Formula, System, Method, Remark, Result
α-cristobalite SiO2(101) surface with 4.9 single silanol groups per nm², "band of the O-H stretch of hydrogen-bonded OH bonded to Hf and Si (one mode per cell) at the reacting site before the step O-HfI3* + H2S → O-HfI2(SH)* + HI (earlier: HfI4 binds at O-H and loses I as HI), lateral cell size 1.6 nm²", PBEsol, "not checked against measurements; rough, from few k-points", "infrared intensity (per cell, summed over both in-plane directions) 1000 km/mol"
Si2H6 adsorbed on bare Cu(100), "coverage 0.99 per nm², intact", r2SCAN+rVV10, "this method missed its lab check; at best metastable, as a reacted form is lower in r2SCAN+rVV10", adsorption energy (negative if bound) -1.24 eV